Computed values

Cd3ZnS2Se2 (P3m1) was studied in Stillinger-Weber (force field), where its average volume per atom equals 24.9 Å3/atom. trigonal VWS₄ (P3̄m1) ((0001) biaxial strain, ε = -2%) was studied in PBE+D3(BJ), where its length of lattice vector a equals 3.084 angstrom, its lattice constant c equals 23.86 angstrom, its ρ equals 6.136 g cm⁻³, its average distance from each atom to its closest neighbor equals 2.359 angstrom, its minimum distance from S to its nearest neighbors equals 2.324 angstrom and its maximum first-shell S–neighbour separation r_max equals 2.393 angstrom. Within SevenNet-l3i5 (machine-learned potential), tetragonal ordered In₀.₂₅Ga₀.₇₅N (P4̄m2) ((001) biaxial strain, ε = +1.2%) (remark: without LO-TO splitting) is found to have a maximum zone-center phonon frequency (no LO-TO splitting) of 625 cm^-1. Within DFT-PBE, an atomically thin sheet of MoS₂ (at the lattice parameters of MoSe₂) is found to have a valence band maximum below the vacuum level of 5.70 eV. MnAlSn (P4/nmm) was studied in DFT-PBEsol (remark: doubtful), where its DOS spin polarization near EF equals -28.54 %. Zn2SSe (P-4m2) was studied in LAK, where its average volume per atom equals 21.9 Å3/atom. monoclinic Nb₅TaC₂N₄ (C2/m) was studied in DFT-r2SCAN, where its average volume per atom equals 10.9 Å3/atom. Within PBE+D3(BJ), rhombohedral ZrHf₂S₆ (R3̄) is found to have a conduction-band effective mass of 0.57 m_e.